Calculated properties

When thermal ALD of Mo2N on Mo/N-terminated β-Mo2N(001) from Mo(N(CH3)2)4, then (CH3)3CNH2 (doses: 10 Pa for 2 s then 100 Pa for 10 s, with 5 s purges) is calculated with a mean-field microkinetic model on RPBE//rev-vdW-DF2 (worse than guessing on published processes) (remark: this model missed its lab check; the model lacks some of a nitride's states, so a lack of growth may be false; the model has no sink for the precursor's carbon, so any that stays limits growth; saturation is unsure, as dense layers rebuild the surface; no growth of Mo2N; that may be false, as this functional puts deposition too far uphill), the net growth per cycle (GPC) of Mo at 100 °C is 0.00 atoms/nm², the net growth per cycle (GPC) of N at 100 °C is 0.00 atoms/nm², the net growth per cycle (GPC) of Mo at 200 °C is 0.00 atoms/nm², the net growth per cycle (GPC) of N at 200 °C is 0.00 atoms/nm², the net growth per cycle (GPC) of Mo at 300 °C is 0.00 atoms/nm² and the net growth per cycle (GPC) of N at 300 °C is 0.00 atoms/nm². We ran HSE06 on r2SCAN geometries on an O atom (bonded to 1 In and 3 Zn; 3.10 Å from the defect) at an O vacancy with one H 2.3 Å away (charge -1; as H on metal; the missing O was bonded to 1 In and 3 Zn; the metals nearest to the vacant site are In at 1.5 Å, Zn at 1.7 Å, Zn at 1.9 Å, Zn at 2.4 Å and Zn at 3.4 Å) in amorphous In-Zn oxide (In:Zn = 1:1) (remark: such values missed their lab check; a learned potential made the glass; it may ionize in a larger cell; metals trap two of the electrons, and in HSE06 such forms are almost never as stable as charge +1) and found that its NQCC C_Q for ¹⁷O is -2.36 MHz. We ran r2SCAN with semicore states on an O atom (bonded to 1 In and 3 Zn at 1.93 to 2.47 Å) in a-In-Zn-O (cation ratio In:Zn = 1:2) (undefected host, quenched structure no. 4) (remark: such values missed their lab check; a learned potential made the glass) and found that its NQCC C_Q for ¹⁷O is -1.69 MHz. When an adlayer of Cp on Al/Cu-terminated θ-CuAl2(101) (slab cell with a surface area of 1.41 nm²) is calculated with r2SCAN+rVV10//rev-vdW-DF2 (remark: not checked against measurements), the average formation energy per adsorbate with respect to CH4 and H2 gases, 0.7 adsorbates/nm² is 5.76 eV, the average formation energy per adsorbate with respect to CH4 and H2 gases, 1.4 adsorbates/nm² is 5.81 eV, the average formation energy per adsorbate with respect to CH4 and H2 gases, 2.1 adsorbates/nm² is 5.85 eV, the average formation energy per adsorbate with respect to CH4 and H2 gases, 2.8 adsorbates/nm² is 5.89 eV, the average formation energy per adsorbate with respect to CH4 and H2 gases, 3.6 adsorbates/nm² is 6.07 eV and the average formation energy per adsorbate with respect to CH4 and H2 gases, 4.3 adsorbates/nm² is 6.21 eV. When the W_C defect in diamond (C) (total magnetic moment 1 μB for q = +1 and 2 μB for q = 0) is calculated with HSE06 hybrid DFT, the total mass-weighted distortion ΔQ (+1/0) is 0.34 amu^½ Å and the maximum atomic displacement between charge states +1 and 0 is 0.03 Å. When GaN(0001) with 75% of the surface Ga atoms terminated by OH and 25% by H2O, after adsorption of 1.9 HCl/nm² (1.05 nm² slab cell) is calculated with r2SCAN+rVV10 (remark: a rebuilt layer, which a real surface needn't reach; the polar slab has an unscreened field; the starting surface has a lower form), the vacuum potential energy step change from the unmodified surface, relative to the deep-slab potential is 0.43 eV. We ran LC-ωPBE-D3(BJ)/SMD//B3LYP-D4 with no outer waters on the formation of [WO2(H3SiO4)2(OH)]⁻ from [WO3(H3SiO4)]⁻ and H4SiO4 in water (ligand, in any protonation state: silicate) (remark: not checked against measurements, and ωB97M-V/SMD's mean absolute error on binding constants is 9.3 log units) and found that its log_10 K (25 °C) is 0.0. We ran ωB97M-V/C-PCM//B3LYP-D4 on Si–O bond cleavage in SiF3-OTi(OH)3 (titanium silicate cluster model) by OH⁻ in aqueous solution (3 added explicit waters, c(etchant) = 1 mol/L, along the associative path) (remark: this method missed its lab check; includes the metal's uptake of water; the metal may hold too few waters; forms with a further bridge, which can be much lower, were left out) and found that its G_rel of the reactant complex (RC) at 25 °C, with the infinitely separated reactants set to zero is -51.9 kJ mol⁻¹, its G_rel of the Si–O bond-forming, H-transfer transition state TS1 (25 °C, zero at separated reactants) is -31.5 kJ mol⁻¹, its Gibbs free energy of the first intermediate (adduct) relative to the separated reactants at 25 °C is -71.6 kJ mol⁻¹, its G(TS2) − ΣG(isolated reactants) for the Si–O bond-forming step at 25 °C is -48.4 kJ mol⁻¹, its ΔG(IM2) relative to isolated reactants (adduct, T = 25 °C) is -48.6 kJ mol⁻¹ and its free energy of adduct intermediate IM3 with respect to the isolated reactants at 25 °C is -50.7 kJ mol⁻¹. When the Ag_Zr defect in monoclinic ZrO2 (P21/c, no. 14) (charge -2, spin 1/2, about C1 symmetry, nucleus: O with 2 Zr at 1.97 to 2.09 Å and 1 Ag at 2.08 Å, 2.08 Å from the atom with the most spin) is calculated with HSE06 hybrid DFT, the smallest-magnitude principal value of the ¹⁷O hyperfine tensor is -37.4 MHz, the principal component of A(¹⁷O) with the second-largest magnitude is -37.8 MHz, the principal component of A(¹⁷O) with the largest absolute value is -90.4 MHz and the core contribution to the ¹⁷O Fermi contact term is 14.4 MHz. We ran r2SCAN ΔSCF on r2SCAN+rVV10 geometries on a surface Ru atom (bonded to 9 Ru, and to Cl of the adsorbate; level with the adsorbate-free surface's top heavy atom; one of 5 alike) beside the adsorbed product of the step SiCl4 → SiCl3* + Cl* on pristine Ru(0001) (adsorbed at an areal density of 0.99/nm²) (remark: its lab check passed, but had no case like this; the product may have lower forms) and found that its binding energy of the Ru 3d5/2 photoemission line (zero at the Fermi level, calibrated using one measured line) is 279.73 eV, its ruthenium 3d5/2 core-electron binding energy shift (ΔCEBE) from the same level in the substrate is -0.27 eV, its Ru 3d5/2 initial-state shift vs. the substrate line is -0.21 eV and its ΔBE_final(Ru 3d5/2) vs. substrate peak is -0.06 eV. When gaseous BiPh (name: phenylbismuth) is calculated with binary-encounter-Bethe (BEB) theory on G0W0 levels//ωB97X-D3(BJ) (remark: not checked against measurements), the electron energy E_max at peak ionization cross section is 63 eV. We ran ωB97X-D3(BJ) on the transition state of the gas-phase ligand exchange Ta(N(CH3)2)5 + AlH(CH3)2 → TaH(N(CH3)2)4 + Al(N(CH3)2)(CH3)2 (singlet path, step 2 of 2) and found that its aluminum–nitrogen distance for the bond that the reaction forms is 1.92 Å and its bond order (Mayer) of the Al–N bond formed on going from reactants to products is 0.66. We ran r2SCAN meta-GGA on Ar trapped at a vacancy of Si in orthorhombic Ni2Si (Pnma, no. 62) (Ar coordinated by 10 Ni and 2 Si) (remark: rough, from a coarse k-mesh) and found that its relaxation volume ΔV_rel is 11.5 Å^3. We ran rev-vdW-DF2//r2SCAN+rVV10 on the reaction OH* + HCOOH → O2CH* + H2O (surface group's replacement) on hydroxylated hexagonal La2O3(0001), with 10.0 OH per nm² (1.20 nm² cell) (remark: not checked against measurements) and found that its reaction energy at the most stable site found, from separated reactants to separated products is -0.87 eV. We ran r2SCAN+rVV10 on a shorted capacitor of polar (Pca21) Hf0.5Zr0.5O2 (001) between Ti-ended TiN(111) electrodes (8 cation planes thick, ordered alloy, rock-salt TiN strained to fit the film, abrupt single-domain model, polarization counted from cubic fluorite, with Zr in place of all the outermost cations at its top interface, polarized away from the top interface, planes counted from the interface that the polarization points away from) (remark: not checked against measurements; the film became distorted at an interface) and found that its average cation charge from Bader analysis in cation layer 7 is 2.54 e and its average cation charge from Bader analysis in cation layer 8 is 1.96 e. We ran r2SCAN meta-GGA on Cl migration by the interstitial mechanism in NbAl3 (I4/mmm) (remark: not checked against measurements) and found that its 3D migration energy barrier Em without zero-point correction is 1.12 eV and its 3D migration energy barrier Em with zero-point correction is 1.11 eV. When ferroelectric orthorhombic HfO2 (space group Pca21) with 1.56% of the anion sites occupied by N and 1.56% by F (stress: 0, cell: Hf32O62NF, polarization reversal path: lowest found without constraints, formula units switched: 32) is calculated with HSE06 on r2SCAN+rVV10 geometries (remark: not checked against measurements), the energy barrier to polarisation reversal, ΔEb is 68.7 meV per formula unit. When the gas-phase protolysis Si(CH3)(NH2)3 + NH3 → Si(NH2)4 + CH4 is calculated with transition-state theory with Eckart tunneling on PBE0-D3(BJ)//ωB97X-D3(BJ) (remark: the same calculation in ωB97M-V missed its lab check on rates), the log10 k at 100 °C (high-pressure limit, k in cm³ molecule⁻¹ s⁻¹) is -38.0, the log10 k at 200 °C (high-pressure limit, k in cm³ molecule⁻¹ s⁻¹) is -33.0, the log10 k at 300 °C (high-pressure limit, k in cm³ molecule⁻¹ s⁻¹) is -29.7 and the log10 k at 400 °C (high-pressure limit, k in cm³ molecule⁻¹ s⁻¹) is -27.4. We ran optB88-vdW//rev-vdW-DF2 on HCl adsorbed on Al/Cu-terminated η2-CuAl(001) (axes b < c < a) (remark: the same calculation in rev-vdW-DF2 missed its lab check on binding energies) and found that its free energy of adsorption with harmonic vibrational contributions at 200 °C and 10 Pa is 0.63 eV, its free energy of adsorption with harmonic vibrational contributions at 300 °C and 10 Pa is 0.83 eV and its free energy of adsorption with harmonic vibrational contributions at 400 °C and 10 Pa is 1.03 eV. When a Si atom (bonded to 3 H and N) of intact adsorbed SiH3(NiPr2) on clean (100) surface of germanium with p(2×2) ordering of buckled dimers (adsorbed at an areal density of 0.78/nm²) is calculated with r2SCAN on r2SCAN+rVV10 geometries, the atoms-in-molecules (AIM) charge on Si in the ground state is 2.71 e, the QTAIM charge of Si in the presence of the core hole, including the hole's charge is 1.92 e and the adsorbate Bader electron gain in the core-hole state (overstates charge transfer) is 0.30. When a surface Ge atom (bonded to H and 3 Si; 0.4 Å below the adsorbate-free surface's top heavy atom) beside reacted HBr (split into Br (on Si) and H (on Ge)) on clean Si0.5Ge0.5(100)-p(2×2) with buckled dimers (adsorbed at an areal density of 0.82/nm²) is calculated with r2SCAN ΔSCF on r2SCAN+rVV10 geometries (remark: its lab check passed, but had no case like this; one random arrangement of the alloy; a 3p hole stands in for the 3d one; other products may be lower), the Ge 3d5/2 core ionization energy (relative to the vacuum level of the surface with no adsorbate, calibrated using one experimental peak) is 34.18 eV, the germanium 3d5/2 core-electron binding energy shift (ΔCEBE) from the same level in the substrate is 0.26 eV, the Ge 3d5/2 initial-state shift vs. the substrate line is 0.06 eV and the ΔBE_final(Ge 3d5/2) vs. substrate peak is 0.20 eV. When a free-standing 1.43 nm thick (001) film of tetragonal Ru2Al3 (I4/mmm, no. 139) (10 atomic layers thick, terminated on each side by Al 1.26 Å above the next Ru plane before relaxation, current in the [010] direction at 300 K) is calculated with r2SCAN meta-GGA (remark: not checked against measurements), the ballistic Landauer conductance per unit width at μ − EF = -0.2 eV is 9.93 G₀/nm, the ballistic Landauer conductance per unit width at μ − EF = -0.1 eV is 9.46 G₀/nm, the ballistic Landauer conductance per unit width at μ − EF = +0.1 eV is 8.60 G₀/nm and the ballistic Landauer conductance per unit width at μ − EF = +0.2 eV is 8.19 G₀/nm. We ran spin-polarized r2SCAN+rVV10 on geometries relaxed without spin on a shorted metal-ferroelectric-metal structure of Pca2_1 Hf0.5Zr0.5O2(001) with O-terminated RuO2(100) as top and bottom electrodes (8 cation planes thick, ordered alloy, rutile RuO2 strained to fit the film, abrupt single-domain model, polarization counted from cubic fluorite, with 1/2 N added for each outermost cation at its top interface) (remark: not checked against measurements; an energy is sensitive to spin) and found that its excess energy of the P↑ state over the P↓ state is -0.64 J m-2. We ran r2SCAN on HSE06 geometries on B on Al's site next to Hf on Al's site in wurtzite AlN (P63mc) (charge 0, spin 1/2, about C1 symmetry, nucleus: Al with 4 N at 1.88 to 1.95 Å, 2.87 Å from the atom with the most spin) and found that its net spin within the atom's Voronoi cell is 0.097 electrons. When the etch step ClF3(g) → ClF2 (on 1 As and 1 In) + F (on 1 In) (ClF3 breaking its Cl-F bond) on InAs(110) (clean surface) (A_cell = 1.57 nm²) is calculated with HSE06-D3(BJ)//r2SCAN+rVV10 (remark: its k-points omit Γ, so the gap may be too wide), the calculated band gap of the thin slab before the reaction step, including surface states is 1.99 eV, the position of the slab's highest filled level prior to reaction, with the vacuum level set to zero is -5.54 eV, the energy of the lowest unoccupied state of the initial slab, referenced to vacuum is -3.55 eV and the calculated HOMO–LUMO gap of the thin slab with the reaction products adsorbed, including surface states is 1.35 eV. We ran HSE06 hybrid DFT on V_As-Be_Ga in GaAs (total magnetic moment 0 μB for q = +2 and 1 μB for q = +1) (remark: one charge is never the lowest (negative U); such values missed their lab check) and found that its E_rel (q = +2, from the q = +1 geometry) is 0.50 eV, its HR factor, q = +2, starting at the q = +1 geometry is 39, its effective vibrational quantum ħΩ at charge +2 along the generalized coordinate Q between charge states +2 and +1 is 12 meV, its E_rel (q = +1, from the q = +2 geometry) is 0.36 eV, its HR factor, q = +1, starting at the q = +2 geometry is 31 and its effective vibrational quantum ħΩ at charge +1 along the generalized coordinate Q between charge states +2 and +1 is 11 meV. When an O atom (bonded to 3 Ga; 1.63 Å from the defect) at an O vacancy holding two H (charge +2; as one H on metal and a hydroxyl; the missing O was bonded to 3 Ga; nearest metals Ga at 1.6 Å, Ga at 2.6 Å, Ga at 3.0 Å, Ga at 3.3 Å and Ga at 3.3 Å) in a-Ga-Zn-O (cation ratio Ga:Zn = 5:1) is calculated with HSE06 on r2SCAN geometries (remark: such values missed their lab check; a learned potential made the glass), the NQCC C_Q for ¹⁷O is 3.24 MHz. When a Si atom (in Cl2HSi; bonded to H and 2 Cl, and to O of the surface) of reacted SiHCl3 (split into Cl2HSi (on Cu and O) and Cl (on Cu)) on bare, unpassivated (111) Cu2O (adsorbed at an areal density of 0.81/nm²) is calculated with r2SCAN ΔSCF on r2SCAN+rVV10 geometries (remark: not checked against measurements; another termination may be more stable; the surface is metastable, as it has a lower form; includes a rearrangement of the slab; other products may be lower; less sure, as electrons probably drifted into a level that the hole pulls down), the Si 2p3/2 CLS (ref. Si bonded to H and 3 Cl in SiHCl3 gas) is -1.46 eV and the ΔBE_final(Si 2p3/2) vs. Si bonded to H and 3 Cl in gas-phase SiHCl3 is -1.79 eV. We ran r2SCAN+rVV10 on a regular Hf-O bond near the interface of orthorhombic HfO2(100) on amorphous SiO2 (0.6 Å into the orthorhombic HfO2 from interface 1, total charge 0, reaction: Hf-O + H2O → Hf-OH + H-O) (remark: one path at one site in one model; not checked against measurements) and found that its energy of the final state relative to the initial state is 0.31 eV. We ran GGA-PBEsol on the band of the rock of CH3 bonded to C (mixed with the twist of CH2 bonded to C and Ir; the lower in wavenumber of 2 such; 2 modes per cell) at the reacting site before the step Et* + H* → C2H6 (earlier: C2H6 dissociates at a bond to H) on bare Ir(111) surface (1.0 nm² per periodic cell) (remark: not checked against measurements) and found that its out-of-plane IR intensity per cell is 2.7 km/mol. When an O atom (bonded to 4 Ga at 1.87 to 2.18 Å) in amorphous Ga2O3 (undefected host, quenched structure no. 8) is calculated with LAK on r2SCAN geometries (remark: such values missed their lab check; a learned potential made the glass), the NQCC C_Q for ¹⁷O is 2.80 MHz. When polar orthorhombic (Pca21) Hf0.5Zr0.5O2 with Sr on 3.12% of the cation sites and compensating vacancies on 1.56% of the O sites ((111) film at +3% biaxial strain, one quasi-random Zr16Hf15SrO63 cell, uniform polarization reversal with oxygen crossing the cation planes, through Pbcm) is calculated with r2SCAN+rVV10, the transition-state cell volume normalised by the number of cation sites is 34.40 Å^3 and the calculated band gap (at the transition state) is 3.9 eV.